Simulation summary

Task: estimate the PBEsol result for Cs₄TlCl₅ in #79.
Answer: elastic modulus C33 30.09 GPa, elastic modulus C44 3.53 GPa, isotropic Poisson ratio (VRH) 0.308, polycrystalline longitudinal sound velocity 2.456 km s⁻¹, aggregate shear-wave velocity VS 1.294 km s⁻¹ and Debye temperature derived from elastic moduli 126.8 K

Q: What does PBEsol give for Ir2B3 in P63/mmc?
A: The elastic modulus C33 is 823.6 GPa, the elastic modulus C44 is 130.4 GPa, the isotropic Poisson ratio (VRH) is 0.331, the polycrystalline longitudinal sound velocity is 5.832 km s⁻¹, the aggregate shear-wave velocity VS is 2.933 km s⁻¹ and the Debye temperature derived from elastic moduli is 453.4 K.

Task: estimate the rVV10 result for Hf₃S₂SeTe₃ in #146.
Answer: elastic modulus C33 40.46 GPa, elastic modulus C44 10.37 GPa and isotropic Poisson ratio (VRH) 0.242

Q: What does HSE06 give for Ta2CO in P3m1?
A: The elastic modulus C33 is 475.4 GPa, the elastic modulus C44 is 76.30 GPa, the isotropic Poisson ratio (VRH) is 0.351, the polycrystalline longitudinal sound velocity is 5.205 km s⁻¹, the aggregate shear-wave velocity VS is 2.496 km s⁻¹ and the Debye temperature derived from elastic moduli is 350.9 K.

Q: What does r2SCAN give for NiAlH6 in R-3?
A: The elastic modulus C33 is 114.4 GPa, the elastic modulus C44 is 39.19 GPa, the isotropic Poisson ratio (VRH) is 0.078, the polycrystalline longitudinal sound velocity is 5.749 km s⁻¹, the aggregate shear-wave velocity VS is 3.889 km s⁻¹ and the Debye temperature derived from elastic moduli is 637.4 K.

Q: What does PBEsol give for RbNaPtF₆ in #149?
A: The elastic modulus C33 is 26.70 GPa, the elastic modulus C44 is 11.71 GPa, the isotropic Poisson ratio (VRH) is 0.323, the polycrystalline longitudinal sound velocity is 2.856 km s⁻¹, the aggregate shear-wave velocity VS is 1.462 km s⁻¹ and the Debye temperature derived from elastic moduli is 184.4 K.

Task: estimate the PBEsol result for FeRu₂In in #166.
Answer: elastic modulus C33 353.6 GPa, elastic modulus C44 70.38 GPa, maximum zone-centre vibrational frequency of the computational cell 243.6 cm-1, maximum local spin moment 2.919 μ_B, isotropic Poisson ratio (VRH) 0.339 and polycrystalline longitudinal sound velocity 5.457 km s⁻¹

Q: What does HSE06 give for Ca₂PdInN in #123?
A: The elastic modulus C33 is 126.7 GPa, the elastic modulus C44 is 45.40 GPa, the isotropic Poisson ratio (VRH) is 0.259, the polycrystalline longitudinal sound velocity is 4.862 km s⁻¹, the aggregate shear-wave velocity VS is 2.772 km s⁻¹ and the Debye temperature derived from elastic moduli is 338.2 K.